Calculated properties

CuPd2Zr (Pmmn, no. 59), Hf-on-Zr substitution (HfZr), substitution level 1/8 | PBEsol | density of states within about 0.4 eV of the Fermi energy: 0.425 states/eV per atom
MoRu4Al3 (P4/mmm), neutral Al-on-Ru antisite, 32-atom cell | r²SCAN+D3(BJ) (remark: doubtful: the average over energy may be far from the value at the Fermi level itself, and can even change the other way) | density of states within about 0.4 eV of the Fermi energy: 0.304 states/eV per atom
Ag2Cu7 (C2/m, no. 12), neutral Cu vacancy defect (VCu) (next to 3 Ag and 9 Cu), 27-atom simulation cell | r²SCAN+rVV10 | density of states within about 0.4 eV of the Fermi energy: 0.286 states/eV per atom
HfV3Al2C2 (P3m1) | rev-vdW-DF2 | density of states within about 0.4 eV of the Fermi energy: 0.531 states/eV per atom